First-principles data

We ran r2SCAN+rVV10 on an O atom (in C9H24HfN3O3; bonded to O and C; accepting 2 H bonds from O) of the adsorbed product of the step O-Hf(NEtMe)3* + O3 → O-Hf(NEtMe)2(NMeCHMe-OOOH)* (earlier: Hf(NEtMe)4 binds at O-H and loses NEtMe as HNEtMe) on (101)-oriented α-cristobalite SiO2 with a single-silanol surface concentration of 4.9 × 10¹⁴ cm⁻² (surface coverage 0.61 nm⁻²) (remark: the product may have lower forms) and found that its r(O-O) is 1.50 Å, its oxygen–carbon bond length is 1.52 Å, its shortest H···acceptor distance among hydrogen bonds accepted from O is 1.74 Å and its z coordinate relative to the highest non-hydrogen atom of the slab without adsorbate is 1.3 Å.
We ran binary-encounter-Bethe (BEB) theory on Hartree-Fock orbitals with an ωB97M-V threshold on gaseous AlH(NMe2)2 (name: bis(dimethylamido)hydridoaluminium) (remark: not checked against measurements) and found that its 70 eV total electron ionisation (EI) cross-section is 18.7 Å², its 100 eV total electron ionisation (EI) cross-section is 18.2 Å², its 200 eV total electron ionisation (EI) cross-section is 14.3 Å², its 500 eV total electron ionisation (EI) cross-section is 8.35 Å² and its 1000 eV total electron ionisation (EI) cross-section is 5.04 Å².
We ran transition-state theory on PBEsol on an isolated Ru adatom at the A-type step (square microfacet) of Ru(0001), with every third edge site occupied by Zn (remark: the same calculation in r2SCAN+rVV10 missed its lab check on barriers; the adatom is metastable, as it's lower once it enters or rearranges the surface; the added element's arrangement is assumed; the prefactor is assumed, and may be tenfold off) and found that its push-out rate per path for descending the step at 25 °C is 5500 s⁻¹, its push-out rate per path for descending the step at 100 °C is 320000 s⁻¹, its push-out rate per path for descending the step at 250 °C is 3.3e+07 s⁻¹ and its push-out rate per path for descending the step at 400 °C is 4.3e+08 s⁻¹.
We ran PBEsol on HSE06 geometries on Si incorporated on the Hf sublattice in polar orthorhombic HfO2 in Pca2_1 (charge -1, spin 1/2, about C1 symmetry, nucleus: Si with 3 O at 1.68 to 1.71 Å, part of the defect and with the most spin) (remark: the electron may be partly the host's own) and found that its spin density integrated over the atom's Voronoi cell is 0.552 electrons.
We ran B3LYP-D4/C-PCM on the second intermediate in the aqueous cleavage of the Ge-Si bond of Ge(OSiH3)2(SiH3)-SiH3 (a cluster model of SiGe under its native oxide) by OH⁻ (3 further explicit waters, etchant at 1 mol/L, associative path; at this point: with the bond broken and a new group on the center) and found that its d(Ge–Si) for the bond to the leaving group is 3.988 Å.
When the reaction N-H* + Ti(NMe2)4 → N-Ti(NMe2)3* + HNMe2 (Ti(NMe2)4 = tetrakis(dimethylamido)titanium) at a full inhibitor layer of acetic acid (bound by AcOH + NH2* → C2H3O2* + NH3; 4.3 per nm²), less one molecule per cell, on amorphous Si3N4 with 4.3 NH2 and 4.3 NH per nm² (1.16 nm² cell) is calculated with HSE06-D3(BJ)//r2SCAN+rVV10 (remark: not checked against measurements; from a constrained structure, not a true saddle; its edge-sharing tetrahedra may be unusually reactive; one patch of a glass that a learned potential made; the slab has a lower form), the E_TS relative to the separated reactants is 0.20 eV, the barrier height measured from the adsorbed state is 1.08 eV and the ΔE_TS, inhibited minus uninhibited surface, each at its best site is 0.68 eV.
When gaseous CrH2⁻ (anion of: chromium dihydride) is calculated with ωB97M-V//ωB97X-D3(BJ), the spin multiplicity of the ground state is 6.
We ran r2SCAN+rVV10 on a single Cl adatom on the Cu(100) surface and found that its adatom–Cu bond length (shortest) at the lowest-barrier diffusion transition state is 2.27 Å, its h_TS of the easiest hop (zero at the clean surface's outermost atom) is 1.96 Å, its Bader charge at the saddle point of the lowest-barrier hop is -0.57 e and its adatom local spin magnetic moment, magnitude, by Hirshfeld analysis at the saddle of the minimum-barrier hop is 0.00 μ_B.
We ran DFT-r2SCAN on W in Im-3m (under a constant hydrostatic tension of 2 GPa, in tension along [100], other stresses relaxed, stress and strain counted from the hydrostatic state) and found that its minimum eigenvalue of the acoustic tensor at 12.5% tensile strain is 28.7 GPa.
When the gas-phase reaction Ga(mmp) → Ga + mmp (mmp: 1-methoxy-2-methyl-2-propoxo) is calculated with a collision-limit estimate on r2SCAN-D4//PBE0-D3(BJ) (remark: not checked against measurements), the log10(k∞,max/s⁻¹) at 200 °C is -27.7, the log10(k∞,max/s⁻¹) at 300 °C is -19.9 and the log10(k∞,max/s⁻¹) at 400 °C is -14.4.
When monoclinic (P21/c) ZrO2 with La on 6.25% of the cation sites, Si on 3.12% of the cation sites and compensating vacancies on 1.56% of the O sites (stress-free, one quasi-random Zr29La2SiO63 cell) is calculated with r2SCAN+rVV10 (remark: not checked against measurements; the monoclinic phase is strongly distorted), the K_VRH is 169 GPa and the G_H is 78 GPa.
When an inhibitor layer of methanesulfonic acid (bound by MeSO3H + OH* → CH3SO3* + H2O) on amorphous Al2O3 surface bearing 7.2 OH groups per nm² (lateral cell area: 1.11 nm²) is calculated with ωB97M-V//r2SCAN+rVV10 (remark: r2SCAN+rVV10 missed its lab check on layers' densities and losses; one patch of a glass that a learned potential made; the slab has a lower form), the stepwise reaction energy per added molecule for a coverage increase from 0 to 0.9 molecules/nm² is -1.51 eV, the stepwise reaction energy per added molecule for a coverage increase from 0.9 to 1.8 molecules/nm² is -1.25 eV, the stepwise reaction energy per added molecule for a coverage increase from 1.8 to 2.7 molecules/nm² is -0.76 eV, the stepwise reaction energy per added molecule for a coverage increase from 2.7 to 3.6 molecules/nm² is -0.83 eV and the stepwise reaction energy per added molecule for a coverage increase from 3.6 to 4.5 molecules/nm² is 0.04 eV.
When RhCl(CO)2* dissociation to Rh(CO)2* + Cl* on NH/Rh(111) with 6.0 NH species/nm² (simulation cell of 1.01 nm² in the surface plane) is calculated with harmonic transition-state theory on r2SCAN+rVV10//rev-vdW-DF2 (remark: the same calculation in rev-vdW-DF2 missed its lab check on clean surfaces' barriers; the layer rearranges into a higher form than its reference, and a lower one may exist; the barrier may be too high, as the path starts above the reactants' lowest state; the saddle has no imaginary mode on a rigid slab; the slab's lower magnetic state isn't used; may be too fast, as any rise to the separated fragments isn't counted), the base-10 logarithm of the forward reaction rate constant in s⁻¹ at 200 °C is 5.6, the base-10 logarithm of the forward reaction rate constant in s⁻¹ at 300 °C is 7.0 and the base-10 logarithm of the forward reaction rate constant in s⁻¹ at 400 °C is 8.0.
When a substitutional Ag impurity in c-Si (charge -1, spin 1, about C3v symmetry, nucleus: Si with 4 Si at 2.36 Å, 5.94 Å from the atom with the most spin, mean of 6 alike) is calculated with DFT-HSE06 (remark: the ground state is unsure), the spin density integrated over the atom's Voronoi cell is 0.033 electrons, the s-orbital spin population in the atom's PAW sphere is 0.003 electrons, the p-orbital spin population in the atom's PAW sphere is 0.013 electrons and the N_d↑ − N_d↓ in the atom's PAW sphere is 0.001 electrons.
When Si dopant on the Al sublattice at the (21-30)-plane 180° domain wall in wurtzite AlN (IDB* structure, kink-kink separation 2.5 cells, kink-mediated wall motion using the existing kinks, defect charge state q = +1, areal density 1/(123 Å²) on the wall) is calculated with r2SCAN+rVV10 (remark: not checked against measurements), the domain-wall motion barrier without the defect, for the same wall area is 1.518 eV.
We ran harmonic transition-state theory on r2SCAN+rVV10//rev-vdW-DF2 on O–Si bond cleavage in adsorbed SiO, leaving O* and Si*, on Al3Ta(110) with Al termination (remark: the same calculation in rev-vdW-DF2 missed its lab check on barriers) and found that its base-10 logarithm of the forward reaction rate constant in s⁻¹ at 200 °C is 11.4, its base-10 logarithm of the forward reaction rate constant in s⁻¹ at 300 °C is 11.6, its base-10 logarithm of the forward reaction rate constant in s⁻¹ at 400 °C is 11.8, its common logarithm of the rate constant of the back reaction in s⁻¹ per site, at 300 °C and unit coverages is 8.3 and its log10 γ at 300 °C, γ = reaction probability per gas-surface collision is 0.0.
When a loss peak (mostly the Si-H stretch of SiH2 bonded to two Ge; the higher in wavenumber of 2 such) in the infrared difference spectrum (after less before, reacting groups only, field normal to the surface, 20 cm-1 line width) of the step H* + H* → H2(g) (with both atoms from the first of two neighbouring top atoms that aren't dimerised (SiH-H and SiH-H); each site atom also has an outer H) on H-covered Ge(001)-2×1, with its top layer of Si (lateral cell size 2.6 nm²) is calculated with r2SCAN+rVV10 (remark: not checked against measurements; this method's intensities are noisy on Si and Ge, and weak ones by twofold or more; the product may have lower forms), the I_IR lost per cell (one line of equal height) is 24 km/mol.
When gaseous NiCl2(C2H4)⁻ (doublet, anion of: dichloro(ethylene)nickel) is calculated with ωB97X-D3(BJ), the vibrational zero-point energy is 1.503 eV.
We ran DFT-r2SCAN on an O atom (bonded to 2 In and 1 Ga; 3.62 Å from the defect) at interstitial H (charge +1; as a hydroxyl; nearest metals Zn at 2.3 Å, Ga at 2.4 Å, Zn at 2.8 Å, In at 3.0 Å and Ga at 3.1 Å) in am-InGaZnO4 (remark: such values missed their lab check; a learned potential made the glass; the structure isn't a minimum in HSE06; includes a lasting rearrangement of the glass) and found that its NQCC C_Q for ¹⁷O is 3.94 MHz and its EFG tensor asymmetry is 0.23.
When the gas-phase reaction [InH3]2 → 2 InH3 is calculated with a collision-limit estimate on r2SCAN-D4//PBE0-D3(BJ) (remark: not checked against measurements), the log10(k∞,max/s⁻¹) at 200 °C is 5.0, the log10(k∞,max/s⁻¹) at 300 °C is 6.9 and the log10(k∞,max/s⁻¹) at 400 °C is 8.3.
We ran one-shot HSE06 on r2SCAN+rVV10 orbitals and geometries on an isolated slab with 4 metal-atom layers built from bulk P42/nmc Hf0.5Zr0.5O2 in the (001) orientation (indexed on a 3.6 × 3.6 × 5.2 Å cell, Hf and Zr in alternate planes, in-plane lattice relaxed, with areas as cut, bare) (remark: not checked against measurements; the film left that phase as it relaxed, and what it became depends on the search; the k-mesh can miss a band edge) and found that its two-surface average ionization energy (IE) is 9.26 eV, its average electron affinity (EA) of the top and bottom surfaces is 3.39 eV and its calculated VBM–CBM gap (counting any surface states) is 5.87 eV.
When the reaction Si-N + CH3OH → Si-OCH3 + H-N of one molecule with one Si-N bond in hydrogenated amorphous silicon carbonitride (SiCN:H) with 39% H (modelled as Si36N22C28H54) (at one 1.76 Å bond picked as typical, with the attacked Si bonded to 4 N, and the leaving N to 1 H and 2 Si at angles of 112° and 113° to the bond) is calculated with transition-state theory on r2SCAN+rVV10 (remark: not checked against measurements; the glass is a bond-switching model; the highest of 2 saddles; no tunnelling or back reaction), the log10 of the frequency factor in s⁻¹ at 25 °C, zero-point term included is 10.3, the base-10 logarithm of the unimolecular rate constant in s⁻¹ for reaction of the pre-reactive complex at 400 °C is -11.5, the log10 of the number of reactions per bond per second at 400 °C when equilibrated with the gas at 1 bar is -15.0, the log10 of the frequency factor in s⁻¹ at 400 °C, zero-point term included is 10.6, the base-10 logarithm of the unimolecular rate constant in s⁻¹ for reaction of the pre-reactive complex at 900 °C is -2.0 and the log10 of the number of reactions per bond per second at 900 °C when equilibrated with the gas at 1 bar is -7.3.
We ran LAK on r2SCAN geometries on a Zn atom (bonded to 4 O at 1.91 to 2.05 Å) in a-In–Ga–Zn–O with cation ratio In:Ga:Zn = 2:1:1 (sample 4, generated by quenching, no defect introduced) (remark: such values missed their lab check; a learned potential made the glass) and found that its C_Q(⁶⁷Zn) is 31.9 MHz.
We ran RPBE on Mo adatom on Mo(111) (bcc) (bulk-terminated surface) (remark: the same calculation in r2SCAN missed its lab check; this ideal face wouldn't be stable in equilibrium) and found that its E_m is 1.96 eV.
We ran harmonic transition-state theory on RPBE//rev-vdW-DF2 on the surface reaction Si3H8(a) → SiH3SiH2(a) + SiH3(a) over Si-terminated IrSi(011) (axes b < a < c) (remark: it probably has a faster way to split; only an estimate, as no saddle converged; the reactant is unbound in this method, so this means little) and found that its base-10 logarithm of the forward reaction rate constant in s⁻¹ at 200 °C is 8.7, its base-10 logarithm of the forward reaction rate constant in s⁻¹ at 300 °C is 9.1 and its base-10 logarithm of the forward reaction rate constant in s⁻¹ at 400 °C is 9.4.
When wurtzite-structure Al0.67Sc0.33N with 8.33% of its cation sites occupied by La ((0001) film, 0% epitaxial strain, one Al28Sc16La4N48 SQS supercell, single-domain state) is calculated with DFT (LDA) (remark: not checked against measurements), the C11 is 252 GPa, the C12 is 143 GPa, the C13 is 128 GPa, the C33 is 203 GPa and the C44 is 79 GPa.
When the product complex (PC) for the ligand exchange MoO2Cl2(g) + AlH(CH3)2(g) → MoH(O)2Cl(g) + Al(CH3)2Cl(g) (calculated as a singlet) is calculated with r2SCAN-D4//ωB97X-D3(BJ) (remark: not checked against measurements), the H(298 K) − ΣH(free reactants, 298 K) is -149.8 kJ mol⁻¹.
When the initial uptake of dichlorobis(cyclopentadienyl)hafnium with no inhibitor on TiN(111), with a full layer of O in the places of the next N, and H on one O in three versus amorphous SiO2 with 4.1 OH per nm² (precursor at 10 Pa) is calculated with transition-state theory on optB88-vdW//r2SCAN+rVV10 (no better than guessing on published processes) (remark: r2SCAN+rVV10 missed its lab check on sticking probabilities; first steps on ideal surfaces, not a film's selectivity; one patch of a glass that a learned potential made; the reference surface relaxed to a lower form; the slab has a lower form; this approach missed its lab check on selectivity; uptake on SiO2 may be too low; uptake on oxidised TiN may be too low), the log₁₀ of the uptake-rate ratio of oxidized TiN to SiO2 at 250 °C is -7.3 and the log₁₀ of the uptake-rate ratio of oxidized TiN to SiO2 at 350 °C is -6.1.
When adsorbed TaI2 on Si-terminated TaSi2(10-12) is calculated with rev-vdW-DF2 (remark: the surface itself rearranges), the Bader net charge Q_ads is -0.06 e, the Δφ on adsorption at 1.53 nm² per adsorbate is -0.30 eV and the largest harmonic frequency of the adsorbed species is 173 cm-1.
We ran ωB97M(2)//PBE0-D3(BJ) on the gas-phase reaction Zr(OMe)4 → ZrH(OMe)3 + HCHO (remark: not checked against measurements; the saddle lies below the separated products) and found that its single-step barrier height in enthalpy at 298 K is 230.6 kJ mol⁻¹.
We ran ωB97M-V//ωB97X-D3(BJ) on the gas-phase dissociation MnCl2⁻ → MnCl + Cl⁻ (remark: not checked against measurements) and found that its dissociation energy at 0 K is 2.64 eV.
We ran HSE06 on r2SCAN geometries on an O atom (bonded to 3 In; to 3 In and 1 Zn without the defect; 1.62 Å from the defect) at an O vacancy (charge +2; the missing O was bonded to 3 In; nearest metals In at 2.3 Å, In at 2.3 Å, In at 2.5 Å, In at 3.1 Å and In at 3.2 Å) in a-In–Ga–Zn–O with cation ratio In:Ga:Zn = 10:1:1 (remark: such values missed their lab check; a learned potential made the glass; the sign means little, as η is near 1) and found that its NQCC C_Q for ¹⁷O is 4.24 MHz.